First-principles data

r2SCAN meta-GGA predicts that ScRh4Ge2 (Pnma) has a field gradient Vzz (Sc) of 2.49 ×10²¹ V/m², a field gradient's asymmetry (Sc) of 0.37, a quadrupole coupling size (Sc) of 13.2 MHz and a highest NQR line (Sc) of 2.80 MHz.
r2SCAN meta-GGA gives LaGaSn2 (P4/mmm) a field gradient Vzz (La) of 1.78 ×10²¹ V/m², a field gradient's asymmetry (La) of 0.00, a quadrupole coupling size (La) of 8.87 MHz, a highest NQR line (La) of 1.90 MHz, a field gradient Vzz (Ga) of 6.18 ×10²¹ V/m² and a field gradient's asymmetry (Ga) of 0.00.
r2SCAN meta-GGA gives Y2Mg3Cu4 (C2/m) a field gradient Vzz (Y) of 2.53 ×10²¹ V/m² and a field gradient's asymmetry (Y) of 0.92.
r2SCAN+rVV10 predicts that K2AgSnCl8 (P-1) has a field gradient Vzz (K) of 0.96 ×10²¹ V/m², a field gradient's asymmetry (K) of 0.48, a quadrupole coupling size (K) of 1.39 MHz, a highest NQR line (K) of 0.723 MHz, a field gradient Vzz (Ag) of 3.90 ×10²¹ V/m² and a field gradient's asymmetry (Ag) of 0.59.